First-principles data

Within r2SCAN+U+rVV10, monoclinic LiMn5I12 [#12] is found to have a net magnetic moment μ of 1.33 μ_B/atom.
Within DFT-r2SCAN, tetragonal Y5Ru2Bi [#140] is found to have a density of states at the Fermi level of 0.87 per eV per atom.
Within DFT-r2SCAN, La3NpO7 [P-1] is found to have a ΔHf of -3.69 eV per atom.
RbCuAlF6 [Pnma] was studied in r2SCAN+U, where its net magnetic moment μ equals 0.00 μ_B/atom.